formula & symmetry & functional & result \\
\hline
BHf₅N₄ & #87 & r2SCAN & D_calc 13.26 g/cc; energy above the convex hull of competing phases -1 meV atom⁻¹; cohesive energy 7.49 eV per atom; N(E_F) 0.23 per eV per atom \\
Cd2OS & I-42d & r2SCAN & D_calc 5.59 g/cc; energy above the convex hull of competing phases 72 meV atom⁻¹; cohesive energy 2.95 eV per atom \\
Dy2NiReO6 & P21/c & r2SCAN+U & D_calc 9.62 g/cc; energy above the convex hull of competing phases 56 meV atom⁻¹ \\
As₂Li₃Y & #164 & r2SCAN & D_calc 4.12 g/cc; energy above the convex hull of competing phases -6 meV atom⁻¹; cohesive energy 3.59 eV per atom \\
GaP₃Sr₃ & #64 & r2SCAN+rVV10 & D_calc 3.82 g/cc; energy above the convex hull of competing phases -47 meV atom⁻¹; cohesive energy 3.98 eV per atom \\
Y2Fe3Al & R-3m & r2SCAN & D_calc 5.89 g/cc; energy above the convex hull of competing phases 55 meV atom⁻¹; cohesive energy 4.42 eV per atom; N(E_F) 0.69 per eV per atom \\
B₆Ta₂Ti₃ & #65 & r2SCAN & D_calc 8.41 g/cc; energy above the convex hull of competing phases 2 meV atom⁻¹; cohesive energy 7.07 eV per atom; N(E_F) 0.28 per eV per atom \\
Ga₃PtSc₄ & #25 & r2SCAN & D_calc 6.28 g/cc; energy above the convex hull of competing phases 20 meV atom⁻¹; cohesive energy 4.63 eV per atom; N(E_F) 0.57 per eV per atom \\